Computed values

compound; space group; system; method; result
MgLa₂Cu₃Zn₄; P4̄m2, #115; -; HSE06; density of states within about 0.4 eV of the Fermi level 0.616 states/eV per atom
FeCoPBr; Pmm2, #25; 2D form, 1 ML; rev-vdW-DF2; formation energy -0.01 eV per atom